Calculations on the reaction O-Sn(NMe2)3* + H → O-Sn(NMe2)2* + HNMe2 (ligand's removal by a hydrogen atom; following O-H* + Sn(NMe2)4 → O-Sn(NMe2)3* + HNMe2; the grafted Sn is bonded to one O of the surface) on hydroxylated (101) surface of α-cristobalite SiO$_2$, 4.9 OH nm⁻², all single silanols (1.63 nm² slab cell) with transition-state theory on HSE06-D3(BJ)//r²SCAN+rVV10 with a CCSD(T) cluster correction (remark: not checked against measurements; a barrierless path may exist; a lower path may exist; the surface has already gained unpaired spins) yield a log10 k (s⁻¹) for barrier crossing from the adsorbed state, 100 °C of 2.8, a log10 k (s⁻¹) for barrier crossing from the adsorbed state, 200 °C of 5.0, a log10 k (s⁻¹) for barrier crossing from the adsorbed state, 300 °C of 6.4 and a log10 k (s⁻¹) for barrier crossing from the adsorbed state, 400 °C of 7.4.
With transition-state theory on HSE06-D3(BJ)//r²SCAN+rVV10, we obtain for the reaction Cl* + H* → HCl(g) (recombinative desorption) at two neighbouring atoms of a step's edge (Ge-Cl and Ge-H) on otherwise H-covered Si(001)-2×1 with unrebonded SB steps (4.73 nm² cell) (remark: r2SCAN+rVV10 missed its lab check on barriers; a spin crossing wasn't calculated; a state with two lone dangling bonds may have a lower, spin-polarized form; the products lie above the transition state; the saddle may be that of another motion) a lg(k/s⁻¹) at 400 °C of -2.5, a lg(k/s⁻¹) at 600 °C of 1.3, a lg(k/s⁻¹) at 800 °C of 3.8 and a lg(k/s⁻¹) at 1000 °C of 5.4.
With transition-state theory on ωB97M-V//r²SCAN+rVV10, we obtain for the reaction C2H5* → H* + C2H4(g) (β-hydride elimination; the group's β H atom goes to the Si atom that bore the alkyl) at the two atoms of one dimer (Si-C2H5 and Si-H) on otherwise H-terminated Si(001)-(2×1) (2.36 nm² slab cell) (remark: not checked against measurements) a lg(k/s⁻¹) at 400 °C of -14.1, a lg(k/s⁻¹) at 600 °C of -7.8, a lg(k/s⁻¹) at 800 °C of -3.8 and a lg(k/s⁻¹) at 1000 °C of -1.1.
With transition-state theory on rev-vdW-DF2//r²SCAN+rVV10, we obtain for the reaction O-H* + SnMe4 → O-SnMe3* + CH4 (first ligand exchange) on hydroxylated β-Ga$_2$O$_3$(010) with 5.8 terminal and 5.8 bridging OH/nm² (1.37 nm² slab cell) (remark: r2SCAN+rVV10 missed its lab check on barriers) a log10 k (s⁻¹) for barrier crossing from the adsorbed state, 100 °C of -4.2, a log10 k (s⁻¹) for barrier crossing from the adsorbed state, 200 °C of -0.7, a log10 k (s⁻¹) for barrier crossing from the adsorbed state, 300 °C of 1.6 and a log10 k (s⁻¹) for barrier crossing from the adsorbed state, 400 °C of 3.2.
With transition-state theory on HSE06-D3(BJ)//r²SCAN+rVV10 with a CCSD(T) cluster correction, we obtain for the etch step (*Ge)2(*GeH)GeH + HF(g) + NH3(g) → (*Ge)2(*GeH)GeF + H2(g) + NH3(g) (HF replacing H, with NH3 as the proton's relay) on germanium (100) surface in the 2×1 reconstruction with one hydrogen atom at each end of every dimer (periodic slab with a lateral area of 1.28 nm²) (remark: r2SCAN+rVV10 missed its lab check on barriers) a log₁₀ of the surface reaction rate constant k (s⁻¹) from the adsorbed state at 25 °C of -12.6, a log₁₀ of the surface reaction rate constant k (s⁻¹) from the adsorbed state at 250 °C of -1.7 and a log₁₀ of the surface reaction rate constant k (s⁻¹) from the adsorbed state at 600 °C of 4.2.